We ran DFT (PBEsol) on Ga$_4$AsP$_3$ in #215 and found that its shear sound speed (polycrystalline) is 3.359 km/s and its Debye temperature Θ$_D$ from the average sound velocity is 404.0 K.
We ran PET-OMat-S (machine-learned potential) on Na4Zn3HgAs4 in I-42m and found that its shear sound speed (polycrystalline) is 1.819 km/s and its Debye temperature Θ$_D$ from the average sound velocity is 216.1 K.